Computed values

[DFT-r2SCAN] MgAg2Cu (100) in I4/mmm, 8.0 Å film: nearest-neighbor distance averaged over all atoms = 2.738 Å, film thickness t from the outermost nuclear positions = 6.193 Å, minimum interatomic distance = 2.696 Å
[DFT-r2SCAN] Zr5Ga3O in P63/mcm, Pb substituting for Zr (17-fold site), 1 in 20: substitution energy = 2.39 eV
[DFT (LDA)] ordered CaMg0.5Zn1.5 in P6_3/mmc, Cu-on-Mg substitution (Cu(Mg)), 1 in 6: density of states N(E) averaged over approximately EF ± 0.4 eV = 0.544 states/eV per atom
[DFT-PBEsol] CoCu2 in Fm-3m: magnetic moment per atom = 0.54 μB per atom